Computed values

r2SCAN gives YIn2N3 (Pnnm) a calculated direct band gap of 0.15 eV. r2SCAN+U predicts that monoclinic KCuNiF6 (P2/m, monoclinic) has a maximum local magnetic moment of 1.63 Bohr magnetons, a J_s of 0.00 T, a magnitude of the spin polarisation of the Fermi-level density of states of 0.00 % and a FM stabilisation energy against the most favourable competing order of -115 meV per magnetic atom. r2SCAN+rVV10 predicts that rhombohedral YScTe3 (R-3, rhombohedral) has an average volume per atom of 33 Å3/atom. r2SCAN gives hexagonal antiperovskite Ba3SbN a shear modulus G of 13 GPa and an E of 34 GPa. HSE06 predicts that monoclinic Mn2(CN2)S2 (C2/m, monoclinic) has a calculated direct band gap of 1.57 eV. r2SCAN gives rhombohedral ScNbO3 (R-3, rhombohedral) an average volume per atom of 12 Å3/atom. r2SCAN gives rhombohedral TiMo3C4 (R-3m, rhombohedral) a ρ of 7.77 g/cm^3, an energy relative to competing phases of 59 meV/atom, an E_coh of 6.85 eV atom⁻¹ and a DOS at E_F of 0.23 per eV per atom. r2SCAN+rVV10 predicts that Sc3TiMnP5 (P63mc) has an E_form of -1.3 eV atom⁻¹.